Computed values

At the transition-state theory on HSE06-D3(BJ)//r2SCAN+rVV10 level, the reaction O-H* + Hf(NMe2)4 → O-Hf(NMe2)3* + HNMe2 (Hf(NMe2)4 = tetrakis(dimethylamido)hafnium) at a full inhibitor layer of butanethiol (bound by BuSH + OH* → C4H9S* + H2O; 2.7 per nm²), less one molecule per cell, on non-crystalline TiO2 with 4.1 surface OH groups per square nanometer (1.46 nm² cell, gas at 10 Pa) (remark: not checked against measurements; from a constrained structure, not a true saddle; one patch of a glass that a learned potential made; the true top may be higher; with estimated vibrations) shows an Ea(from adsorbed state, 250 °C) in the Arrhenius rate law of 0.53 eV, a log10(k/s⁻¹) from the adsorbed state at 250 °C of 8.0, a log10 of the rate constant of the reverse reaction in s⁻¹ at 250 °C of 3.2 and a log10 of the reaction probability at 250 °C of 0.0.
According to r2SCAN on r2SCAN+rVV10 geometries, the reaction Si-O + NH3 → Si-NH2 + H-O of one molecule with one Si-O bond in a-SiOCN containing 11 at.% H (Si40O40N18C10H14 cell) (at one 1.68 Å bond picked for a low transition state, with the attacked Si bonded to 2 O, 1 N and 1 C, and the leaving O to 2 Si at an angle of 153° to the bond) (remark: barely checked against measurements; the glass is a bond-switching model; other bonds change too; probably about 0.2 eV too low, to judge by coupled cluster on molecules; the highest of 2 saddles; includes the molecule's move from another atom, where it may react more easily) has an activation barrier ΔE‡ referenced to the molecule's most stable precursor state at the bond of 0.87 eV.
According to ωB97M-V//ωB97X-D3(BJ), the gas-phase dissociation BH3(NCMe) → BH3 + MeCN (NCMe: acetonitrile) (remark: not checked against measurements) has a bond cleavage energy at 0 K of 0.83 eV.
At the rev-vdW-DF2 level, the decomposition of surface-bound HCOO to surface-bound CO2 and H on Rh(111) with 11.9 coadsorbed F atoms per nm² (1.01 nm² cell) (remark: this method missed its lab check on clean surfaces' barriers; the barrier may be too high, as the path starts above the reactants' lowest state; the saddle is mainly another motion than the bond's breaking; it binds differently on the clean surface) shows a ΔETS relative to the clean surface (gas-phase reference for both) of 1.31 eV.
According to r2SCAN, a free-standing (111) nanofilm (thickness 1.09 nm) of RuSi (ruthenium monosilicide) (Pm-3m) (13 atomic layers, both faces Si-terminated, 300 K, current along [10-1], by projection on atomic spheres) has a fraction of the ballistic conductance carried by layer 1 from the top (Si) of 3.1 %, a fraction of the ballistic conductance carried by layer 2 from the top (Ru) of 17.1 %, a fraction of the ballistic conductance carried by layer 3 from the top (Si) of 2.8 %, a fraction of the ballistic conductance carried by layer 4 from the top (Ru) of 12.3 %, a fraction of the ballistic conductance carried by layer 5 from the top (Si) of 2.4 % and a fraction of the ballistic conductance carried by layer 6 from the top (Ru) of 10.6 %.
At the r2SCAN-D4//ωB97X-D3(BJ) level, the gas-phase dipolar dissociation e⁻ + Mo(C2H4)(CO) → Mo(CO)⁻ + C2H4⁺ + e⁻ (remark: not checked against measurements; a ground state's spin is unsure) shows a thermochemical reaction threshold ΔE(0 K) of 11.12 eV.
At the transition-state theory on r2SCAN+rVV10 level, the reaction Si-H* + SiHCl3 → Si-SiHCl2* + HCl on H-terminated Si(110) (one H per top-layer Si atom) (1.25 nm² cell, gas at 10 Pa) (remark: this method missed its lab check on sticking probabilities; with estimated vibrations) shows a log10 of the first-order pre-exponential factor for reaction of the adsorbed species in s⁻¹ at 250 °C of 11.9 and a log10(k/s⁻¹) from the adsorbed state at 250 °C of -12.1.
According to HSE06, vacant O site in amorphous In–Zn oxide (In:Zn = 1:2) (156-atom sample no. 1, Fermi level at the conduction band minimum, against ½O2) (remark: a learned potential made the glass; not checked against measurements) has a lowest defect formation energy over all sites, charge state +2 of 1.66 eV and a lowest defect formation energy over all sites, charge state 0 of 2.63 eV.
At the PBE0-D3(BJ)//ωB97X-D3(BJ) level, the gas-phase silylation MoO2(acac)2 + Si2H6 → MoO2(SiH3)(acac) + SiH3OC(CH3)(CHC(CH3)(O)) (acac: acetylacetonate) (remark: not checked against measurements; a species has a lower, rearranged form) shows a ΔH_rxn at 298 K of 61.5 kJ mol⁻¹.
According to PBE0-D3(BJ)//ωB97X-D3(BJ), the gas-phase dissociative electron attachment e⁻ + Mo(vinyl)F5 → Mo(vinyl)F4⁻ + F (remark: not checked against measurements) has a thermochemical reaction threshold ΔE(0 K) of 0.28 eV.
At the HSE06 ΔSCF on r2SCAN+rVV10 geometries level, a C atom (in C12H33HfN4; bonded to 3 H and C; C-C 1.53 Å; one of 3 alike) of reacted Hf(NEtMe)4 (turned into C12H33HfN4 (with H from the slab, on O)) on α-quartz SiO2(0001) surface at a geminal hydroxyl coverage of 9.7 nm⁻² (coverage 0.70 per nm²) (remark: not checked against measurements; other products may be lower) shows a C 1s XPS chemical shift with respect to C bonded to 3 H and one C in gaseous tetrakis(ethylmethylamido)hafnium of -0.07 eV.
According to B2GP-PLYP-D3(BJ)//ωB97X-D3(BJ), the gas-phase dissociative ionization e⁻ + BMe3(PH3) → BMe2(PH3)⁺ + CH3 + 2 e⁻ (remark: not checked against measurements) has a thermochemical reaction threshold ΔE(0 K) of 8.94 eV.
At the ωB97M-V/C-PCM//B3LYP-D4 level, the aqueous Ge(OH)3-OSiH3 + H2SO4 reaction (Ge–O cleavage, SiGe oxide cluster model) (3 further explicit waters, etchant at 1 mol/L, its parts already together, associative path) (remark: this method missed its lab check) shows a relative Gibbs energy of the pre-reactive complex (25 °C, separated reactants as zero) of 12.9 kJ mol⁻¹, a free energy of TS1 (Ge–O formation with H transfer) relative to the isolated reactants at 25 °C of 13.0 kJ mol⁻¹, a Gibbs free energy of the first intermediate (adduct) relative to the separated reactants at 25 °C of 24.7 kJ mol⁻¹, a G_rel of the 2nd TS (H transfer, 25 °C, reference: reactants at infinite separation) of 21.5 kJ mol⁻¹, a Gibbs free energy of the second intermediate (adduct) relative to the separated reactants at 25 °C of 20.0 kJ mol⁻¹ and a free energy of the third activated complex (H transfer) relative to the sum of the individual reactant free energies at 25 °C of 28.4 kJ mol⁻¹.
At the HSE06 on r2SCAN geometries level, an O atom (bonded to 2 In and 1 Zn at 2.04 to 2.11 Å) in amorphous In-Zn oxide (In:Zn = 1:1) (defect-free, quenched sample 3) (remark: such values missed their lab check; a learned potential made the glass) shows an oxygen-17 quadrupolar coupling C_Q of 3.86 MHz.
At the PBE0-D3(BJ)//ωB97X-D3(BJ) level, gaseous ZrF2Cl2 (name: dichlorodifluorozirconium) shows a vertical ionization energy of 11.88 eV.
According to r2SCAN-D4//ωB97X-D3(BJ), the dissociative attachment of a free electron to SiCl3(OCH2CF3) (gas phase, products SiCl2(OCH2CF3)⁻ and Cl) (remark: not checked against measurements) has a thermochemical reaction threshold ΔE(0 K) of 1.92 eV.
At the HSEsol level, a substitutional Co impurity at the Si site in 4H-carborundum (in its lowest form at each charge) (remark: not checked against measurements) shows a relaxation volume of the defect with charge 0 of 0.9 Å3, a rate of change of formation energy with (001) in-plane biaxial tensile strain at charge 0 of 53 meV/% and a slope of defect formation energy vs. axial tensile strain, uniaxial stress in the [100] direction, q = 0 of 21 meV/%.
According to HSE06 ΔSCF on r2SCAN+rVV10 geometries, a C atom (bonded to 3 H and C, and to Al of the surface) of intact adsorbed GaEt3 on bare α-Al2O3 (0001) substrate (coverage 0.73 per nm²) (remark: its lab check passed, but had no case like this; at best metastable, as a reacted form is lower) has a C 1s core-level binding energy (CLBE, from the surface's pre-adsorption vacuum level, aligned to one measured peak) of 290.79 eV.
At the LAK on r2SCAN geometries level, an O atom (bonded to 2 In and 2 Ga; to 1 In and 2 Ga without the defect; 3.04 Å from the defect) at an O vacancy holding two H (charge +2; as one H on metal and a hydroxyl; the missing O was bonded to 2 Ga and 2 Zn; nearest metals Ga at 1.8 Å, Ga at 1.9 Å, Zn at 2.6 Å, Zn at 3.4 Å and Zn at 3.6 Å) in InGaZnO4 (amorphous, low density, 5.24 g/cm³) (remark: such values missed their lab check; a learned potential made the glass; includes a lasting rearrangement of the glass) shows an oxygen-17 quadrupolar coupling C_Q of -3.11 MHz.
At the HSE06 level, near-interface V_O in a Hf0.5Zr0.5O2/SiO2/Si(001) heterostructure (1.7 Å into the amorphous SiO2 from interface 3, the second interface of SiO2 with Hf0.5Zr0.5O2, at a site bonded to 2 Si) (remark: one site in one model) shows a total spin magnetisation in charge state 0 of 0.00 Bohr magnetons and a d(Si–Si), shortest across the vacancy in the 0 charge state of 2.49 angstrom.
At the r2SCAN level, an In atom (neighbours O at 2.13, 2.13, 2.20, 2.24, 2.25 and 2.26 Å; nearest metal Zn at 2.92 Å; 3.12 Å from the defect) at interstitial H (charge 0; as H on metal; nearest metals In at 2.4 Å, Zn at 2.7 Å, Zn at 2.8 Å, Zn at 3.0 Å and In at 3.1 Å) in amorphous In-Ga-Zn-O (In:Ga:Zn = 3:1:2) (remark: a learned potential made the glass; the structure isn't a minimum in HSE06; this form is never the stable one in HSE06) shows a s-orbital spin population in the atom's PAW sphere of -0.001 electrons, a p-orbital spin population in the atom's PAW sphere of -0.001 electrons and a d contribution to the atomic spin moment inside the PAW sphere of 0.000 electrons.
According to r2SCAN on r2SCAN+rVV10 geometries, the reaction Zr-O + NH3 → Zr-NH2 + H-O of one molecule with one Zr-O bond in a-ZrO2 (at one 2.02 Å bond picked as typical, with the attacked Zr bonded to 7 O, and the leaving O to 3 Zr at angles of 107° and 145° to the bond) (remark: the same calculation in r2SCAN+rVV10 missed its lab check on reaction energies; a learned potential made the glass; other bonds change too; the search is unsure in glasses with a metal; the attacked bond doesn't fully break) has an energy of reaction from the separated gas molecule and glass, negative when energetically favored of 2.05 eV.
At the PBEsol level, LuPdGa2 (Cmcm) (r2SCAN structure, axes a < c < b) shows a specific Sharvin conductance, (001) plane of 0.464 ×10¹⁵ S/m², a specific Sharvin conductance, (100) plane of 0.538 ×10¹⁵ S/m², a specific Sharvin conductance, (010) plane of 0.445 ×10¹⁵ S/m², a specific Sharvin conductance, (110) plane of 0.522 ×10¹⁵ S/m², a specific Sharvin conductance, (101) plane of 0.522 ×10¹⁵ S/m² and a specific Sharvin conductance, (011) plane of 0.483 ×10¹⁵ S/m².
According to ωB97X-D3(BJ), gaseous InH(NH2)2 (name: diamidohydridoindium) has a zero-point vibrational energy (ZPVE) of 1.515 eV, a lowest normal-mode frequency (harmonic) of 136 1/cm and a highest harmonic frequency of 3715 1/cm.
At the r2SCAN on r2SCAN+rVV10 geometries level, reacted TaCl5 (split into Cl4Ta (on Mo and O) and Cl (on Mo)) on Mo(110)-(2×1) with 0.5 ML of O in threefold hollow sites (coverage 0.89 per nm²) (remark: other products may be lower) shows a post-adsorption work function φ of 5.43 eV.
According to CCSD(T)//PBE0-D3(BJ), the gas-phase reaction As(OEt)3 + NH3 → As(NH2)(OEt)2 + EtOH (remark: not checked against measurements; the barrier from the reactants' complex may be much higher) has a single-step enthalpy of the transition state relative to separated reactants at 298 K of 96.4 kJ mol⁻¹.
According to optB88-vdW//r2SCAN+rVV10, the reaction ethanedithiol → C2H5S2* + H* (by S-H scission; ethanedithiol = 1,2-ethanedithiol) on bare W(110) (1.13 nm² cell) (remark: not checked against measurements) has a ΔE_rxn (separated reactants → adsorbed products) of -4.05 eV.
According to RPBE//rev-vdW-DF2, *CHCHCHCO → *CHCHCHC + *O over Cu(111) (remark: not checked against measurements) has an energy of reaction with all species adsorbed separately of 0.77 eV.
At the r2SCAN + T-matrix and Boltzmann transport level, a substitutional Sb impurity at the Zn site in wurtzite zinc monoxide (P6_3mc) (charge +3, no free-carrier scattering, 1e20 defects/cm³, averaged over directions) (remark: this method missed its lab check on dopants that give free carriers; the change in the bonds probably reaches beyond the atoms calculated) shows a lattice thermal conductivity κL at 300 K in the mass-only approximation for defect scattering of 39.9 W/(m K).
At the scalar-relativistic r2SCAN level, an isolated neutral Si–Ar atom pair (lowest electronic state found, spin-unrestricted) shows a total spin squared ⟨S²⟩ at an interatomic distance of 0.15 Å of 0.00, a total spin squared ⟨S²⟩ at an interatomic distance of 0.2 Å of 0.00, a total spin squared ⟨S²⟩ at an interatomic distance of 0.25 Å of 0.00, a total spin squared ⟨S²⟩ at an interatomic distance of 0.3 Å of 0.00, a total spin squared ⟨S²⟩ at an interatomic distance of 0.35 Å of 0.00 and a total spin squared ⟨S²⟩ at an interatomic distance of 0.4 Å of 2.00.
According to rev-vdW-DF2, the elementary step cyclo[CCH(O)CHCHCH]* + O* -> cyclo[CCCH(O)CHCH]* + OH* on the Ru(10-15) surface (remark: this method missed its lab check) has an Ea relative to separately adsorbed reactants of 1.54 eV.
According to PBEsol + Boltzmann transport with a constant relaxation time, YPt2Si (Pnma) (r2SCAN structure, axes c < b < a) (remark: the same calculation in r2SCAN missed its lab check on Hall coefficients for a constant mean free path) has an initial slope dρ_H/dB of the ordinary Hall resistivity for B ∥ a at 295 K (negative if electron-like) of -5.67 ×10⁻¹⁰ m³/C, an initial slope dρ_H/dB of the ordinary Hall resistivity for B ∥ b at 295 K (negative if electron-like) of -4.11 ×10⁻¹⁰ m³/C, a low-field ordinary Hall coefficient RH at 295 K for B ∥ c of -5.05 ×10⁻¹⁰ m³/C and a 295 K ordinary Hall coeff. (low field, avg. over directions, − for electrons, + for holes) of -4.94 ×10⁻¹⁰ m³/C.